[PET-OMAD, anharmonic (SCPH), static frequency at 300 K (on a structure that the potential relaxed and DFT didn't)] lead chloride (PbCl2) [#225], temperature: 300: static frequency of the lowest Γ-point optical phonon at 300 K from SCPH with a machine-learned potential = 70 cm^-1